First-principles data

DFT (r2SCAN) run on LiAg2SbS4 (I-4), [110] axis strained uniaxially by +1% finished: elastic strain energy = 0.306 meV atom⁻¹, uniaxial stress (tension positive) = 0.424 GPa